Simulation summary

SevenNet-0 (machine-learned potential) predicts that rhombohedral Ag$_3$SeF (space group #146) has an isotropic shear modulus μ (Hill approximation) of 7.61 GPa, an isotropic Young's modulus in the Voigt–Reuss–Hill (VRH) scheme of 21.31 GPa, a second-order elastic constant C$_{11}$ of 60.80 GPa, a second-order elastic constant C$_{12}$ of 47.88 GPa, a second-order elastic constant C$_{13}$ of 27.52 GPa and a second-order elastic constant C$_{33}$ of 32.56 GPa.